At the ωB97M-V//ωB97X-D3(BJ) level, gaseous TeHF (name: fluorohydridotellurium) (remark: not checked against measurements) shows a vertical ionization energy of 9.20 eV, an ionization energy (adiabatic) of 9.15 eV, a vertical EA of 0.51 eV and an anion VDE of 2.04 eV.
At the B2GP-PLYP-D3(BJ)//ωB97X-D3(BJ) level, gaseous Si(OMe)3(OEt) (name: ethoxytrimethoxysilane) (remark: not checked against measurements) shows a vertical ionization energy of 10.25 eV and an ionization energy (adiabatic) of 9.51 eV.
At the B2GP-PLYP-D3(BJ)//ωB97X-D3(BJ) level, gaseous PH2(OH) (name: hydroxyphosphine) (remark: not checked against measurements) shows a vertical ionization energy of 9.90 eV and an ionization energy (adiabatic) of 9.05 eV.
According to B2GP-PLYP-D3(BJ)//ωB97X-D3(BJ), gaseous CoBr(CO)3 (name: bromotricarbonylcobalt) (remark: not checked against measurements; a ground state's spin is unsure) has a vertical ionization energy of 9.48 eV and an ionization energy (adiabatic) of 8.93 eV.
At the CCSD(T)//ωB97X-D3(BJ) level, gaseous MoF(NH2) (name: amidofluoromolybdenum) (remark: not checked against measurements) shows a vertical ionization energy of 8.11 eV, an ionization energy (adiabatic) of 7.75 eV and a vertical EA of 0.72 eV.
At the r2SCAN-D4//ωB97X-D3(BJ) level, gaseous Ga(AsH3) (name: (arsine)gallium) (remark: not checked against measurements) shows a vertical ionization energy of 5.67 eV, an ionization energy (adiabatic) of 5.59 eV, a vertical EA of 0.42 eV, an adiabatic electron affinity of 0.60 eV and an anion VDE of 0.61 eV.
According to ωB97M-V//ωB97X-D3(BJ), gaseous [Cu(iPr-amd)]2 (name: (N,N'-diisopropylacetamidinato)copper dimer) (remark: not checked against measurements; the double hybrid and the other functionals disagree) has a vertical ionization energy of 6.49 eV and an ionization energy (adiabatic) of 6.30 eV.
According to B2GP-PLYP-D3(BJ)//ωB97X-D3(BJ), gaseous GaOCl (name: chlorooxogallium) (remark: not checked against measurements) has a vertical ionization energy of 10.48 eV, an ionization energy (adiabatic) of 10.23 eV, a vertical EA of 0.74 eV, an adiabatic electron affinity of 1.67 eV and an anion VDE of 2.78 eV.
According to B2GP-PLYP-D3(BJ)//ωB97X-D3(BJ), gaseous ZrCl3(OSiMe3) (name: trichloro(trimethylsiloxo)zirconium) (remark: not checked against measurements) has a vertical ionization energy of 10.71 eV, an ionization energy (adiabatic) of 9.58 eV, a vertical EA of 0.16 eV, an adiabatic electron affinity of 1.00 eV and an anion VDE of 1.92 eV.
At the PBE0-D3(BJ)//ωB97X-D3(BJ) level, gaseous MgCp(NCO) (name: (cyclopentadienyl)(isocyanato)magnesium) (remark: not checked against measurements) shows a vertical ionization energy of 9.06 eV, an ionization energy (adiabatic) of 8.81 eV, an adiabatic electron affinity of 0.47 eV and an anion VDE of 1.35 eV.
According to B2GP-PLYP-D3(BJ)//ωB97X-D3(BJ), gaseous Ru(CO)3(CNMe) (name: tricarbonyl(methyl isocyanide)ruthenium) (remark: not checked against measurements; an electronic state is unsure) has a vertical ionization energy of 7.92 eV.
According to r2SCAN-D4//ωB97X-D3(BJ), gaseous Co(MeCp)H (name: hydrido(methylcyclopentadienyl)cobalt) (remark: not checked against measurements) has a vertical ionization energy of 7.89 eV, an IP_ad (cation rearranges during geometry optimization) of 7.37 eV, a vertical EA of 0.98 eV, an adiabatic electron affinity of 1.13 eV and an anion VDE of 1.23 eV.
At the PBE0-D3(BJ)//ωB97X-D3(BJ) level, gaseous SiHMe2Cl (name: chlorodimethylsilane) (remark: not checked against measurements) shows a vertical ionization energy of 10.52 eV and an ionization energy (adiabatic) of 9.94 eV.
At the r2SCAN-D4//ωB97X-D3(BJ) level, gaseous CuH(vtms) (name: hydrido(vinyltrimethylsilane)copper) (remark: not checked against measurements; the double hybrid and the other functionals disagree) shows a vertical ionization energy of 8.32 eV.
At the PBE0-D3(BJ)//ωB97X-D3(BJ) level, gaseous ZnEt(NMe2) (name: (dimethylamido)(ethyl)zinc) (remark: not checked against measurements) shows a vertical ionization energy of 7.34 eV.
According to PBE0-D3(BJ)//ωB97X-D3(BJ), gaseous TaCl3(OEt) (name: trichloro(ethoxo)tantalum) (remark: not checked against measurements) has a vertical ionization energy of 7.14 eV, an ionization energy (adiabatic) of 6.31 eV, a vertical EA of 0.78 eV, an adiabatic electron affinity of 1.38 eV and an anion VDE of 2.22 eV.
At the PBE0-D3(BJ)//ωB97X-D3(BJ) level, gaseous Zn(MeCp)2 (name: bis(methylcyclopentadienyl)zinc) (remark: not checked against measurements) shows a vertical ionization energy of 7.27 eV, an ionization energy (adiabatic) of 7.00 eV, an adiabatic electron affinity EA_ad (anion undergoes rearrangement) of 0.47 eV and a vertical electron detachment energy of the rearranged anion of 1.75 eV.
At the B2GP-PLYP-D3(BJ)//ωB97X-D3(BJ) level, gaseous Ru(C2Me2)(CO)4 (name: (2-butyne)tetracarbonylruthenium) (remark: not checked against measurements) shows a vertical ionization energy of 8.28 eV, an ionization energy (adiabatic) of 7.37 eV, an EA_ad (anion is a loosely bound fragment complex) of 0.99 eV and a VDE of the anionic complex of weakly interacting fragments of 2.57 eV.
At the PBE0-D3(BJ)//ωB97X-D3(BJ) level, gaseous RhMe3 (name: trimethylrhodium) (remark: not checked against measurements) shows a vertical ionization energy of 7.89 eV, an ionization energy (adiabatic) of 7.73 eV, an adiabatic electron affinity of 0.35 eV and an anion VDE of 1.71 eV.
According to PBE0-D3(BJ)//ωB97X-D3(BJ), gaseous AgH (name: silver monohydride) (remark: not checked against measurements) has a vertical ionization energy of 9.27 eV, an ionization energy (adiabatic) of 9.22 eV, a vertical EA of 0.54 eV, an adiabatic electron affinity of 0.59 eV and an anion VDE of 0.61 eV.
At the CCSD(T)//ωB97X-D3(BJ) level, gaseous NF2Br (name: bromodifluoroamine) shows a vertical ionization energy of 11.53 eV.
At the B2GP-PLYP-D3(BJ)//ωB97X-D3(BJ) level, gaseous Mo(C6H6)(CO) (name: (benzene)(carbonyl)molybdenum) (remark: not checked against measurements) shows a vertical ionization energy of 6.71 eV, an ionization energy (adiabatic) of 6.62 eV, an adiabatic electron affinity of 0.82 eV and an anion VDE of 1.00 eV.
According to PBE0-D3(BJ)//ωB97X-D3(BJ), gaseous InCl2(dmp) (name: dichloro(3-dimethylaminopropyl)indium) (remark: not checked against measurements) has a vertical ionization energy of 9.02 eV, an ionization energy (adiabatic) of 8.22 eV, an adiabatic electron affinity of 0.70 eV and an anion VDE of 2.21 eV.
At the r2SCAN-D4//ωB97X-D3(BJ) level, gaseous Ni(OH)(acac) (name: (acetylacetonato)(hydroxo)nickel) (remark: not checked against measurements; an electronic state is unsure) shows a vertical ionization energy of 8.21 eV.
According to CCSD(T)//ωB97X-D3(BJ), gaseous OsF (name: osmium monofluoride) (remark: not checked against measurements; includes a large, rough spin-orbit shift) has a vertical ionization energy of 8.91 eV, an ionization energy (adiabatic) of 8.90 eV, a vertical EA of 1.53 eV and an adiabatic electron affinity of 1.79 eV.
At the r2SCAN-D4//ωB97X-D3(BJ) level, gaseous TiCl2(OH) (name: dichloro(hydroxo)titanium) (remark: not checked against measurements) shows a vertical ionization energy of 8.44 eV, an ionization energy (adiabatic) of 8.21 eV and a vertical EA of 0.85 eV.
According to r2SCAN-D4//ωB97X-D3(BJ), gaseous Sn(OH)(dmamp) (name: (1-dimethylamino-2-methyl-2-propoxo)(hydroxo)tin) (remark: not checked against measurements) has a vertical ionization energy of 7.90 eV, an ionization energy (adiabatic) of 7.55 eV, an adiabatic electron affinity EA_ad (anion undergoes rearrangement) of 0.12 eV and a vertical electron detachment energy of the rearranged anion of 1.15 eV.
According to B2GP-PLYP-D3(BJ)//ωB97X-D3(BJ), gaseous MoO2(NEt2) (name: (diethylamido)dioxomolybdenum) (remark: not checked against measurements) has a vertical ionization energy of 7.81 eV, an ionization energy (adiabatic) of 7.48 eV, a vertical EA of 1.23 eV, an adiabatic electron affinity of 1.44 eV and an anion VDE of 1.44 eV.
At the r2SCAN-D4//ωB97X-D3(BJ) level, gaseous GaCl2(Me-amd) (name: dichloro(N,N'-dimethylacetamidinato)gallium) (remark: not checked against measurements) shows a vertical ionization energy of 8.32 eV, an ionization energy (adiabatic) of 7.99 eV, an adiabatic electron affinity EA_ad (anion undergoes rearrangement) of 0.49 eV and a vertical electron detachment energy of the rearranged anion of 3.00 eV.
At the ωB97M-V//ωB97X-D3(BJ) level, gaseous HfOI (name: iodooxohafnium) (remark: not checked against measurements) shows a vertical ionization energy of 7.53 eV, an ionization energy (adiabatic) of 7.46 eV and an adiabatic electron affinity of 2.07 eV.
At the B2GP-PLYP-D3(BJ)//ωB97X-D3(BJ) level, gaseous Cu(acac)(N2) (name: (acetylacetonato)(dinitrogen)copper) (remark: not checked against measurements) shows a vertical ionization energy of 8.30 eV and an ionization energy (adiabatic) of 7.93 eV.
At the PBE0-D3(BJ)//ωB97X-D3(BJ) level, gaseous GeFCl2 (name: dichlorofluorogermyl radical) (remark: not checked against measurements) shows a vertical ionization energy of 10.10 eV, an ionization energy (adiabatic) of 8.93 eV, a vertical EA of 2.83 eV, an adiabatic electron affinity of 3.72 eV and an anion VDE of 4.35 eV.